Computed values

WAs2 in C2/m
functional: AM05
density of states within about 0.4 eV of the Fermi energy: 0.409 states/eV per atom

Ag₃BiSe₄ in #121, Na_Ag defect (site 1 of 2), 1 in 12
functional: DFT (r2SCAN)
density of states within about 0.4 eV of the Fermi energy: 0.529 states/eV per atom

CrFePd5Pt in Amm2
functional: DFT (r2SCAN)
density of states within about 0.4 eV of the Fermi energy: 0.967 states/eV per atom
DOS spin polarization near EF: 16.89 %
maximum local spin moment: 3.530 μB
energy relative to the composition-weighted average of CrFePt₆ and CrFePd₆ in their P4/mmm forms: -9.158 meV atom⁻¹

La₂Rh₃ZnSi₄ in #115, Au_Rh defect (5-fold site), 1 in 12
functional: hybrid DFT (HSE06)
density of states within about 0.4 eV of the Fermi energy: 0.427 states/eV per atom

YNi₃Si₂ in #194, neutral Vac_Y defect, 36-atom cell
functional: r²SCAN-L
density of states within about 0.4 eV of the Fermi energy: 0.578 states/eV per atom

Hf₃Zr₂C₄N in #166
functional: DFT (r2SCAN)
density of states within about 0.4 eV of the Fermi energy: 0.158 states/eV per atom

SrAgSi in #194, Ge_Si defect, 1 in 8
functional: hybrid DFT (HSE06)
density of states within about 0.4 eV of the Fermi energy: 0.563 states/eV per atom

NbMoCo₆ in #25, W_Mo defect, 1 in 4
functional: DFT-PBEsol
density of states within about 0.4 eV of the Fermi energy: 1.119 states/eV per atom
DOS spin polarization near EF: -10.43 %
net spin magnetization integrated over the cell: 9.893 μB
maximum local spin moment: 0.649 μB